GGA-PBEsol predicts that the (1 1 0) tetragonal C4 Nb1 Ta2 Ti1 surface (P4/mmm) (slab thickness = 6.6 Å) (remark: doubtful) has an average DOS within approximately ±0.2 eV of the Fermi level of 0.264 states/eV per atom.

optPBE-vdW predicts that antiperovskite Sr3SnO (Pm-3m) has a bulk elastic modulus of 46 GPa.

r²SCAN+SOC gives tetragonal Ge2 Hf1 Ta2 (P4/mbm) (remark: doubtful: it includes the strain energy of another functional's geometry) a ΔEf of -0.47 eV/atom.

r²SCAN predicts that the (1 0 0) tetragonal Co1 Si1 Zr1 surface (P4/nmm) (slab thickness = 13.0 Å) has a surface formation energy of 2.43 J m-2.